Computed values

ordered GeSe₀.₇₅Te₀.₂₅ in Pm, #6, neutral selenium-on-tellurium antisite defect, 32-atom host supercell, chemical potentials taken from the elemental phases / DFT-LDA (remark: doubtful: it includes the strain energy of another functional's geometry) / formation energy -0.30 eV
NaSnGaF6 in P312, neutral Cu interstitial, 27-atom cell / HSE06 hybrid DFT / largest shift of a host atom 0.966 Å
WMo14Al in P4/mmm, neutral Mo vacancy (site 2 of 5), 32-atom cell / DFT (PBEsol) / density of states within about 0.4 eV of the Fermi level 0.680 states/eV per atom
Ta₅Ni in Cmmm, #65 / r²SCAN-L / density of states within about 0.4 eV of the Fermi level 1.072 states/eV per atom
SrTa₂V₂O₁₁ in Cm, #8, zirconium substitutional on vanadium (site 2 of 2), sublattice concentration 1/4 / BLYP / net spin moment of the cell 1 μB / largest spin moment on one atom 0.727 μB
K₅PtAuO₂ in P4/mmm, #123 / DFT (PBEsol) / elastic constant C13 9.34 GPa / elastic constant C33 76.73 GPa / elastic constant C44 8.08 GPa / Poisson's ratio (Hill average) 0.276
LaOH in R-3m, (11-20) surface, 6.0 Å film / HISS / calculated band gap 3.70 eV
InAl₅N₃P₃ in P3m1, #156, neutral phosphorus vacancy (next to 1 Al and 3 In), supercell of 48 atoms / r²SCAN-L / density of states within about 0.4 eV of the Fermi level 0.082 states/eV per atom
Nb₂WS₅Se in Cm, #8, neutral tungsten vacancy, supercell of 36 atoms / GFN1-xTB (tight binding) / density of states within about 0.4 eV of the Fermi level 0.847 states/eV per atom
TiP₂S₆ in R3, #146, neutral lithium interstitial, 36-atom host supercell, chemical potentials taken from the elemental phases / rVV10 / formation energy -2.12 eV
CdGa₂HfO₆(101̄0) surface in P3̄m1, #164, 11.9 Å slab / DFT (PBEsol) / electron affinity 4.44 eV
WPd6Zn in P4/mmm / BLYP / density of states within about 0.4 eV of the Fermi level 0.486 states/eV per atom